Sc$_6$TeSe$_2$S$_3$ [C2/m, no. 12] was studied in HSE, where its calculated band gap equals 0.0 eV.
Within r²SCAN, In$_4$Pt$_4$Dy [P6$_3$/mmc, no. 194] (remark: 4f levels left out) is found to have a calculated band gap of 0.0 eV.